DFT results

## tetragonal BaCr2Sb2S (space group P4/mmm, No. 123)
PBEsol results
formation energy from the elements: -0.48 eV per atom